DFT results

We ran r²SCAN+rVV10 on the ligand transfer F* + SiHCl(CH3)2 → Cl* + SiHF(CH3)2, which hands Cl to a top Cd atom (originally bonded to 7 F) on CdF2(111) (1.50 nm² cell) and found that its d_Cl-Cd (new bond, product) is 2.67 Å.